ωB97M-V/SMD//B3LYP-D4 run on second intermediate of Ge–O bond scission in Ge(OGeH₃)₂(OH)–OGeH₃ (GeO₂ cluster model) by aqueous H₂O₂ with an unbroken O–O bond, 3 further explicit waters, etchant at 1 mol/L, associative path; at this point: adduct finished: Ge(central)–O(leaving) Wiberg index = 0.41, IAO charge on the central Ge atom = 1.70 e, intrinsic atomic orbital (IAO) charge of the departing oxygen = -0.78 e
GGA-PBEsol run on 3-atom Ag cluster on the Rh(111) surface, lowest-energy 2D structure, lying flat finished: shortest Ag-Ag internuclear distance in the cluster = 2.80 Å, d_min(Rh_surf) = 2.70 Å, qB(cluster) = 0.21 e, total Hirshfeld spin moment of the cluster = 0.0 μ_B, cluster–substrate binding energy excluding the relaxation of the detached cluster (positive = bound) = 6.00 eV
HSE run on Al vacancy near the interface of Al₀.₅Ga₀.₅N strained in-plane to the GaN(0001) lattice, d = 3.5 Å into Al₀.₅Ga₀.₅N from interface 2, (0001̄) N-face of GaN abutting Al₀.₅Ga₀.₅N, NN: 4 N (remark: one site in one model; a metastable level; the defect moves or rebonds away from this site; not converged with the cell's size; this method missed its lab check; includes rebonding) finished: optical (vertical) defect level for charge +3 → +2, referenced to the valence band edge of GaN = 2.01 eV, E_rel (q: +3 → +2, after the vertical transition) = 1.09 eV, optical (vertical) defect level for charge +2 → +3, referenced to the valence band edge of GaN = -0.24 eV, E_rel (q: +2 → +3, after the vertical transition) = 1.16 eV, configuration coordinate displacement ΔQ for the +3/+2 transition = 4.2 amu^½ Å
rev-vdW-DF2 run on (101)-oriented alpha-cristobalite SiO₂ with 4.9 Q3 Si-OH surface sites per nm², band of the O-H stretch of weakly hydrogen-bonded OH bonded to Si (3 modes per cell) at the reacting site before the step Mg-O-H* + HfCl4 → Mg-O-HfCl3* + HCl (earlier: MgCp2 binds at O-H and loses Cp as CpH, then H2O replaces the grafted group's Cp with OH, releasing CpH), 1.6 nm² per periodic cell (remark: such values missed their lab check in r2SCAN+rVV10; other bonds also changed, which the equation doesn't show) finished: harmonic vibrational frequency (intensity-weighted average) = 3506 cm⁻¹
r²SCAN run on zinc-blende GaAs (space group F-43m), N on As's site next to Si on Ga's site, charge -1, Cs symmetry, local vibrational mode: the 2nd highest of 5 finished: kinetic energy distribution (KED) fraction for the N atom in the defect = 0.91, fraction of the mode's kinetic energy on a Ga atom 1.97 Å from the defect's N atom (larger fraction of 2 such atoms) = 0.03, kinetic energy fraction of the mode localized on the smaller contributor of the 2 Ga neighbors at 1.97 Å from the defect N = 0.03, displacement angle θ relative to ⟨110⟩ (defect N) = 0 deg
r2SCAN+rVV10 run on hydroxylated monoclinic HfO2(-111), with 2.3 terminal OH and 2.3 bridging OH per nm², F atom (bonded to C) of intact adsorbed CH2F2, coverage 0.76 per nm² finished: length of the F–C bond = 1.35 Å, height relative to the topmost heavy atom of the surface before adsorption = 1.9 Å
r2SCAN+rVV10 run on initially bare tetragonal SrTiO3(001), SrO-ended, after replacing 5.0 O per nm² by S, 1.21 nm² slab cell (remark: from a provisional projection) finished: average ICOHP per S–Ti bond, added S bound to 4 Sr and 1 Ti = -2.62 eV, mean Ti–S bond order ICOBI for added S bonded to 4 Sr and 1 Ti = 0.58, mean ICOHP(S–Sr) for added S with 4 Sr and 1 Ti neighbours = -1.13 eV, mean S–Sr BO from ICOBI for added S bound to 4 Sr and 1 Ti = 0.17
RPBE run on Mg at the coincidence interface of Cu(111) with Al-terminated wurtzite AlN(0001), one solute atom per 0.72 nm², matched at 13:9 surface cells, rotated by 13.9°, AlN strained by -2.2% and -2.2% (remark: the same calculation in r2SCAN missed its lab check; an idealized interface, with no sites tried inside the AlN; the conductor would break within itself first; includes a transfer of charge that parted faces wouldn't have) finished: Rice-Wang ΔW_sep per solute, solute retained on the cleaved AlN surface (< 0 embrittling) = 0.19 eV
r2SCAN+rVV10 run on AlN(0001), with three F for every four top Al atoms, etch step *AlF + HF(g) → *AlF-F + H (on 1 N) (HF splitting its H-F bond), at a site with one Al that starts bonded to F at 1.67, N at 1.91, N at 1.93 and N at 1.93 Å, 1.00 nm² cell (remark: the polar slab has an unscreened field; the saddle covers only a later part of the step) finished: Al-F distance at the transition state (a bond that the reaction forms) = 1.81 Å, fluorine–hydrogen separation in the transition state for the bond that breaks = 1.09 Å, lower limit on the imaginary-mode frequency νi at the saddle point = 790 cm⁻¹
rev-vdW-DF2 run on pristine (101̄0) face of GaN, ordered monolayer of the phosphonic acid C11H25O3P (R-PO(OH)2 → RPO3H* + H*, R = undecyl, H* on a surface anion), 2.43 × 10¹⁴ molecules/cm², 2 per cell (remark: this kind of calculation missed its lab check; such tilts were far too large; protons moved, so the layer isn't quite the equation's product) finished: tail tilt ⟨θ⟩ from the surface normal = 64 deg
r2SCAN+rVV10 run on AbA–BcB–AbA–CaC–AbA–BcB-stacked 6-layer WSe₂ slab, stacking listed bottom to top, anions in uppercase finished: lattice constant (fixed at the monolayer value) = 3.303 Å, potential step (top vacuum minus bottom vacuum) = -47.4 mV, vertical 2D polarization (up is positive) = -0.420 pC/m
HSE06 on r2SCAN geometries run on SiC (space group P63mc), Cu on Si's site at the threading edge (a-type) dislocation, 4H polytype, Burgers vector 1/3⟨11-20⟩, line along [0001], glide plane (1-100), lowest core structure found, one defect per 10.1 Å of line (remark: not checked against measurements) finished: most stable charge state at the dislocation core with the Fermi level at mid-gap = -1 e, most stable charge state in the bulk with the Fermi level at mid-gap = -1 e, core-site defect level (0/-1) above bulk Ev = 1.18 eV, charge transition level ε(+1/0) in the bulk, relative to the VBM = 0.06 eV, charge transition level ε(0/-1) in the bulk, relative to the VBM = 1.26 eV, charge transition level ε(-1/-2) in the bulk, relative to the VBM = 1.86 eV
rev-vdW-DF2//r2SCAN+rVV10 run on bulk ZnF2 (space group P42/mnm), etch reaction ZnF2(s) + PEt3(g) → ZnF2(PEt3)(g) (remark: only r2SCAN+rVV10 has a lab check's verdict) finished: overall reaction energy per removed atom = 1.10 eV
r2SCAN+rVV10 run on TiN/o-Hf₀.₅Zr₀.₅O₂/TiN stack in short circuit ((001)-oriented Pca2_1 film, Ti-terminated (111) electrodes), 8 cation planes thick, ordered alloy, rock-salt TiN strained to fit the film, single domain, polarization counted from cubic fluorite, with Sn in place of all the outermost cations at its top interface, polarized toward the top interface (remark: not checked against measurements; an interface reacted) finished: zero-field Pz of the mid-film structure (cubic fluorite reference) = 61.0 μC/cm², D at the film center = 62.9 μC/cm², relative change in out-of-plane lattice spacing from bulk to film center at the same in-plane lattice = -0.4 %
DD-r2SCAN run on hexagonal La₂O₃, Co atom occupying a La lattice site, total spin moment of 2 μB in the -2 charge state and 1 μB in the -3 charge state (remark: it has rearranged away from the named sites; a lower electronic state was found; such values missed their lab check) finished: structural relaxation energy of the q = -2 state from the atomic positions of the q = -3 state = 1.14 eV, S (q = -2, from the q = -3 geometry) = 38, effective phonon frequency ħΩ for charge state -2 in the -2/-3 configuration coordinate diagram = 25 meV, structural relaxation energy of the q = -3 state from the atomic positions of the q = -2 state = 1.07 eV, S (q = -3, from the q = -2 geometry) = 33, effective phonon frequency ħΩ for charge state -3 in the -2/-3 configuration coordinate diagram = 27 meV
HSE run on Al₃GaP₄ (space group P4̄3m), Ta atom occupying an Al lattice site, ordered alloy finished: upper limit of the stable charge-state range = 2 e, lowest charge state that is stable = 0.00 e